Simulation summary

[vdW-DF-cx] NiCoPt2 (#65), -1% isotropic strain within the (010) plane: density of states N(E) averaged over approximately EF ± 0.2 eV = 1.282 states/eV per atom, average electron speed at the Fermi level = 2.997 10⁵ m/s, DOS spin polarization near EF = -57.58 %, maximum spin magnetic moment on a single atom = 1.762 Bohr magnetons
[PBEsol] LiAlSn2O6 (#123) (remark: doubtful): density of states N(E) averaged over approximately EF ± 0.2 eV = 0.082 states/eV per atom
[r2SCAN] NbP (#187): density of states N(E) averaged over approximately EF ± 0.2 eV = 0.192 states/eV per atom
[PBEsol] Pb5C4Ge (#156), under 2 GPa: density of states N(E) averaged over approximately EF ± 0.2 eV = 0.229 states/eV per atom
[r2SCAN] HfRhGe (#189), +2.25% isotropic strain within the (0001) plane: density of states N(E) averaged over approximately EF ± 0.2 eV = 0.692 states/eV per atom, average in-plane stress (tensile positive) = 4.388 GPa
[optB88-vdW] MoPBr (#187), under 3 GPa: density of states N(E) averaged over approximately EF ± 0.2 eV = 0.956 states/eV per atom
[TPSS] Fe6PtNi (P4/mmm), +2% biaxial strain in the (001) plane: density of states N(E) averaged over approximately EF ± 0.2 eV = 0.908 states/eV per atom, DOS spin polarization near EF = -63.86 %, maximum spin magnetic moment on a single atom = 2.749 Bohr magnetons
[PBE] TaMo2B6 (#191), under +4.5% shear between [11-20] and [1-100]: density of states N(E) averaged over approximately EF ± 0.2 eV = 0.467 states/eV per atom
[r2SCAN+D3(BJ)-ATM] LuPt2Si2 (I4/mmm): density of states N(E) averaged over approximately EF ± 0.2 eV = 0.518 states/eV per atom
[r2SCAN] MgTl2As2 (#166), with the lattice vectors of MgAl2As2: density of states N(E) averaged over approximately EF ± 0.2 eV = 0.145 states/eV per atom
[optB88-vdW] ZrMoN2 (P-6m2): density of states N(E) averaged over approximately EF ± 0.2 eV = 0.500 states/eV per atom, average electron speed at the Fermi level = 2.425 10⁵ m/s
[PBEsol] WTiS3Se (#156), under 4.5 GPa: density of states N(E) averaged over approximately EF ± 0.2 eV = 0.282 states/eV per atom
[PW91] CuGaO2 (R3m): density of states N(E) averaged over approximately EF ± 0.2 eV = 0.379 states/eV per atom, average electron speed at the Fermi level = 1.689 10⁵ m/s
[LDA] HfZr4N5 (I4/m), -1.5% uniaxial strain along [001], other dimensions held: density of states N(E) averaged over approximately EF ± 0.2 eV = 0.300 states/eV per atom, total energy per atom referenced to zero strain = 5.612 meV per atom, uniaxial stress (tension positive) = -10.63 GPa
[LAK] HfN (#216), +2% isotropic strain within the (110) plane: density of states N(E) averaged over approximately EF ± 0.2 eV = 0.298 states/eV per atom, average electron speed at the Fermi level = 7.886 10⁵ m/s
[PBE] face-centered cubic Pt: density of states N(E) averaged over approximately EF ± 0.2 eV = 1.895 states/eV per atom, average electron speed at the Fermi level = 4.076 10⁵ m/s